Computed values

According to RPBE, an Pd(100) substrate with a pseudomorphic Mo coating (remark: the same calculation in r2SCAN+rVV10 missed its lab check on wetting; the slab's magnetism may be an artefact) has a ΔEf (ML 3) per atom vs. unstrained bulk metal of 0.50 eV.

At the HSE06 on r2SCAN+rVV10 geometries level, tetragonal (P42/nmc) ZrO2 with Zn on 6.25% of the cation sites and compensating vacancies on 3.12% of the O sites (stress-free, one quasi-random Zr30Zn2O62 cell) (remark: not checked against measurements) shows a shift of the highest occupied level from its position in the polar Pca2_1 phase, using anion alignment of -0.19 eV and a conduction band edge relative to that of the polar Pca21 phase, with levels aligned at the anions of 0.22 eV.

At the HSE06 + Boltzmann transport with a constant mean free path level, tetragonal K2Mg5Sn3 in No. 139 (r2SCAN-relaxed structure) (remark: the same calculation in r2SCAN missed its lab check; so anisotropic that a polycrystal's value can lie far from the mean) shows a Hall carrier density at 295 K from the absolute value of the average Hall coefficient of 0.311 ×10²² cm⁻³ and a carrier Hall mobility normalised to a mean free path of 1 nm at 295 K of 2.32 cm²/(V s).

At the B2GP-PLYP-D3(BJ)//ωB97X-D3(BJ) level, gaseous SnMe3(SMe) (name: (methanethiolato)trimethyltin) (remark: not checked against measurements) shows a first vertical ionization energy of 8.32 eV and an adiabatic ionization energy of 8.00 eV.

At the rev-vdW-DF2 level, Ru(EtCp)2 adsorbed on bare Mo(110) (coverage 0.89 × 10¹⁴ cm⁻², molecular state) (remark: the same calculation in r2SCAN+rVV10 missed its lab check; partly dissociated, with a bond stretched by over 18%) shows a ΔE_ads (negative means binding) of -2.75 eV.

According to ωB97M-V/SMD//B3LYP-D4, the initial intermediate in aqueous-phase Si–O bond breaking by HF in the Si(OH)3–OSi(OH)3 cluster model of SiO2 (3 further explicit waters, etchant at 1 mol/L, associative path; at this point: adduct) has a Wiberg bond index (WBI) for the Si-O bond to the departing group of 0.55, a central Si atomic charge (IAO) of 1.92 e, a q_IAO(leaving O) of -1.05 e and a Si–F Wiberg index for the newly created bond of 0.48.

According to LAK on r2SCAN geometries, the nearest metal to an H on metal at an O vacancy holding one H (charge -1; with two electrons trapped on metals) in amorphous InGaZnO4 generated with a cooling rate of 3 K/ps (remark: such values missed their lab check; a learned potential made the glass; most sites may ionize in a larger cell; some sites include a lasting rearrangement of the glass; most sites are probably less stable than at charge +1) has a magnitude of the ⁷¹Ga quadrupole coupling constant C_Q, averaged over 6 sites where the metal is Ga of 22.1 MHz, a ⁷¹Ga QCC magnitude (C_Q), min. of 6 sites where the metal is Ga of 12.2 MHz, an absolute ⁷¹Ga C_Q (highest of 6 sites where that metal is Ga) of 31.1 MHz and a std. dev. (1σ) of abs(C_Q) for ⁷¹Ga over 6 sites where the atom is Ga of 6.8 MHz.

According to HISS, substitutional F at the O site in a-InGaZnO with In:Ga:Zn = 3:1:2 (in place of an O atom that had three In nearest neighbors at 2.07, 2.13 and 2.15 Å) (remark: a learned potential made the glass; not checked against measurements; one site in one model; the ion has left its site, so it's more like an interstitial near a neutral vacancy) has a (+/-) defect level below the bottom of the conduction band of -0.77 eV.

At the transition-state theory on rev-vdW-DF2//r2SCAN+rVV10 level, the etch step *WF4 + *F → WF5(g) (the W is an adatom, and takes F from the terrace) on W(110) with 8.0 F/nm² on the terrace (simulation cell with a 1.13 nm² cross-section parallel to the surface) (remark: not checked against measurements; a higher saddle may lie on the way; the products lie above the transition state) shows a log10[k(25 °C)/s⁻¹] for crossing the barrier of -1.4, a log10[k(250 °C)/s⁻¹] for crossing the barrier of 4.5 and a log10[k(600 °C)/s⁻¹] for crossing the barrier of 7.7.

According to rev-vdW-DF2, the MoSi2(110) surface step SiHF(a) → SiH(a) + F(a) (tetragonal phase, Mo/Si-terminated) (remark: this method missed its lab check) has an energy barrier for the surface reaction from the adsorbed initial state of 0.82 eV.

According to scalar-relativistic LDA, a two-atom system of uncharged He and O in free space (lowest potential curve found, separated-atom asymptote set to zero) (remark: not checked against measurements) has a potential energy of interaction with the atoms 2 Å apart of 0.002 eV, a potential energy of interaction with the atoms 2.2 Å apart of -0.026 eV and a potential energy of interaction with the atoms 2.4 Å apart of -0.029 eV.

At the RPBE//rev-vdW-DF2 level, an adlayer of Cp on Ni/Si-terminated NiSi(010) (axes b < a < c) (1.73 nm² cell) (remark: not checked against measurements) shows an adlayer formation energy per adsorbate at 0.6/nm², with gaseous CH4 and H2 as reference states of 5.56 eV, an adlayer formation energy per adsorbate at 1.2/nm², with gaseous CH4 and H2 as reference states of 5.88 eV, an adlayer formation energy per adsorbate at 1.7/nm², with gaseous CH4 and H2 as reference states of 5.97 eV, an adlayer formation energy per adsorbate at 2.3/nm², with gaseous CH4 and H2 as reference states of 6.14 eV, an adlayer formation energy per adsorbate at 2.9/nm², with gaseous CH4 and H2 as reference states of 6.48 eV and an adlayer formation energy per adsorbate at 3.5/nm², with gaseous CH4 and H2 as reference states of 6.84 eV.

According to r2SCAN meta-GGA, w-AlN:Y with Y at 25% of cation sites (0 GPa, Al36Y12N48 quasirandom supercell, single configuration) (remark: not checked against measurements) has a cell parameter a of 3.288 Å and a cell parameter c of 5.130 Å.

At the ωB97M-V//ωB97X-D3(BJ) level, the gas-phase dissociation SiHMe → SiH + CH3 (remark: not checked against measurements) shows a bond dissociation energy (BDE) at 0 K of 3.19 eV.

According to ωB97X-D3(BJ), the transition state of the gas-phase abstraction Ru(EtCp)2 + CH3 → Ru(cyclo[C(CHCH3)CHCHCHCH])(EtCp) + CH4 (on the doublet surface) has a magnitude of the imaginary vibrational frequency of 1695 cm⁻¹, a Σq_Hirshfeld (atoms of reactant 1) of 0.02 e and a sum of atomic spin populations over the first reactant of 0.47.

According to ωB97M-V/C-PCM//B3LYP-D4, the aqueous reaction HF + GeF(GeH3)3 → GeF2(GeH3)2 + GeH4 (undissociated molecules at 1 mol/L in pure water, no explicit solvent) (remark: checked against only a few measurements) has a ΔG_rxn at 25 °C of -37.1 kJ mol⁻¹.